Calculated properties

Crystal  Symmetry  System  measured  Method  Remark  Theoretical band-gap energy [eV]
Zn2SSe  R3m  (11-20) surface, 5.8 Å film  -  PW91  -  2.20
FeS  P4/nmm, #129  freestanding sheet, 2 ML  bulk FeS (phase not stated): band gap = 0.1 eV  rev-vdW-DF2  doubtful  0.00
ZrCd$_{2}$  I4/mmm, #139  -  -  PBEsol  -  0.00
SrSnS$_{2}$  P2$_{1}$/c, #14  (010) surface plane, film thickness 17.5 Å  -  HSE06@PBE  -  2.14